First-principles data

Formula, System, Method, Remark, l = 1 component of the spin population in the atom's PAW sphere [electrons]
θ-alumina, "H–H defect pair (H_i–H_i), charge -1, spin 1/2, about C1 symmetry, nucleus: O with 3 Al at 1.76 to 1.86 Å, 2.34 Å from the atom with the most spin", HSE06, this charge is never the stable one, 0.034
m-zirconia, "Y–Ta defect pair (Y_Zr–Ta_Zr), charge +1, spin 1/2, about C1 symmetry, nucleus: O with 3 Zr at 2.07 to 2.18 Å, 2.68 Å from the atom with the most spin", HSE06, -, 0.054